DFT results

Crystal & Space group & Theory & Lattice constant a [Å] & Lattice constant c [Å] \\
\hline
Ti$_{2}$WSi$_{2}$ & P4/mbm, no. 127 & r²SCAN & 6.511 & 3.459 \\